Calculated properties

| Formula | System | Functional | Remark | Result |
|---|---|---|---|---|
| α-cristobalite SiO2(101) slab bearing 4.9 single silanols (≡Si-OH) per square nanometer of surface | band of the bend of OH bonded to Hf and Si (one mode per cell) at the reacting site after the step Hf-O-H* + SiMe3(NMe2) → Hf-O-SiMe3* + HNMe2 (earlier: HfCl4 binds at O-H and loses Cl as HCl, then H2O replaces the grafted group's Cl with OH, releasing HCl (three times)), 1.6 nm² per periodic cell | rev-vdW-DF2 | not checked against measurements; another conformer than in r2SCAN+rVV10; the product may have lower forms | infrared intensity per cell for polarization perpendicular to the surface 19 km/mol |
| H-passivated Si(100)-2×1 surface made up of H–Si–Si–H dimers | band of the O-C stretch of CH3 bonded to O (the lower in wavenumber of 2 such; one mode per cell) at the reacting site after the step Si-H* + Hf(OMe)4 → Si-Hf(OMe)3* + MeOH, 1.2 nm² per periodic cell | GGA-PBEsol | not checked against measurements; the product may have lower forms; rough, from few k-points | IIR per cell (in-plane, x + y) 770 km/mol |